HSE06 predicts that Ti3C (space group Cmcm) has an average DOS within approximately ±0.2 eV of the Fermi level of 0.581 states/eV per atom.

HSE12s predicts that Au$_{2}$Ag$_{3}$ (space group R$\bar{3}$m) (cell parameters taken from Ni$_{2}$Ag$_{3}$) has an average DOS within approximately ±0.2 eV of the Fermi level of 0.218 states/eV per atom.